DFT results

At the r2SCAN level, cubic TiBa₃O₅ (P4̄3m, #215) shows a formation energy per atom of -3.15 eV per atom.
According to r2SCAN, LiAgBa2Te2F2 (P-4m2) has a formation energy per atom of -2.42 eV per atom.
At the r²SCAN+rVV10 level, monoclinic CrAs₃Se₆S₂ (C2/m, #12) shows a formation energy per atom of -0.22 eV per atom.
At the PBEsol level, tetragonal Ga₃Ni₄Fe (P4/mmm, #123) shows a formation energy per atom of -0.30 eV per atom.